Calculations on neutral Va_Sc in ScHfGa6 [#123] (32-site supercell, all Δμ = 0 relative to the elemental phases) with DFT-HSE06 (remark: doubtful: it includes the strain energy of another functional's geometry) yield an E_f of 2.20 eV.
Calculations on La8SbPTe6 [#12] with DFT-PBEsol yield a heat of formation of -1.58 eV atom⁻¹.
Calculations on Co substituting for Rh in Mg4IrRhSn2 [P-6m2] (1 in 4) with DFT-r2SCAN yield a substitution energy E_sub of 1.74 eV.
Calculations on PdIn2(1 1 1) [#225] (thickness t = 18.3 Å) with TM (remark: doubtful) yield a DOS near EF (about ±0.2 eV) of 0.424 states/eV per atom.
Calculations on the (10-10) surface of Y4PdZn2Al [R-3m] (7.2 Å film) with DFT-r2SCAN yield a surface energy γ of 1.28 J/m^2.
Calculations on Ga2Al2NP3 [Cm] with HISS yield a theoretical minimum direct band gap of 1.663 eV.
Calculations on ZnSn2Bi(11-20) [#160] (thickness t = 6.5 Å) with DFT (LDA) (remark: doubtful: it includes the strain energy of another functional's geometry) yield a surface energy γ of 0.56 J/m^2.
With DFT (LDA), we obtain for Fe2Co3Ge(10-10) [#164] (thickness t = 13.8 Å) a net spin moment of 1.53 μB per atom.
With WC, we obtain for LuVO3 perovskite (remark: doubtful: it includes the strain energy of another functional's geometry) a heat of formation of -3.07 eV atom⁻¹.
Calculations on Mo2VReTe8 [Imm2] with rev-vdW-DF2 yield a mean atomic volume of 25.1 Å³/atom.
With DFT-PBEsol, we obtain for the (100) surface of RbCaCl3 [I4/mcm] (11.0 Å film) a surface energy γ of 0.27 J/m^2.
Calculations on Cd3S2Se(0 1 0) [#9] (thickness t = 10.9 Å) with HSEsol yield an ionisation energy of 6.44 eV.